Simulation summary

r²SCAN predicts that a (100)-oriented surface of GaNi2O4 (#227) (Ga-terminated, with Ni2O4 beneath) has an E_vac − E_F of 5.52 eV. r²SCAN predicts that a (001)-oriented surface of IrSZr3 (#63) (terminated by half a layer of S, with Zr beneath) has an E_vac − E_F of 3.75 eV. r²SCAN predicts that a (311)-oriented surface of HoIr2 (#227) (Ir-terminated, with Ho beneath) has an E_vac − E_F of 4.19 eV. r2SCAN+rVV10 gives the (001) surface of La6SiP4 (Cmcm) (ending in half a plane of LaSi over La) an E_vac − E_F of 2.97 eV. r²SCAN predicts that the (011) surface of ε-Cu3Sb (Pmmn) (ending in Cu over Cu and Cu) has an E_vac − E_F of 4.78 eV. r²SCAN gives a (11-20)-oriented surface of Cu9La2Mn3P7 (#174) (terminated by Cu (out of MnCu), with Cu beneath) an E_vac − E_F of 4.32 eV. r²SCAN gives a (010)-oriented surface of IrSn4 (#68) (terminated by 2 Sn, with Ir beneath) an E_vac − E_F of 4.46 eV. r²SCAN gives a (10-10)-oriented surface of molybdenum dinitride (#187) (terminated by 2 N, with Mo beneath) an E_vac − E_F of 4.96 eV.